DFT results

compound, space group, case, theory, remark, E_form [eV]
tetragonal AgAl₇, #123, "neutral Ag on the Al site (site 3 of 4), 32-atom cell, Al-rich", HSE06, doubtful: it includes the strain energy of another functional's geometry, 0.03
rhombohedral Sc₂GaAl₂N₅, #166, "neutral Sc on the Al site, 40-atom cell, from the pure elements", PBEsol, -, -1.23